Simulation summary

With r2SCAN+U, we obtain for ScTi$_{3}$O$_{6}$ in I2$_{1}$3 a magnetic moment of 0.3 μB/atom. With r2SCAN+rVV10, we obtain for Bi$_{4}$O$_{2}$(SO$_{4}$)S$_{3}$ in P$\bar{1}$ a crystallographic density D$_{x}$ of 7.14 g cm⁻³, a decomposition energy (negative if stable) of 64 meV atom⁻¹ and an energy of cohesion of 3.92 eV per atom.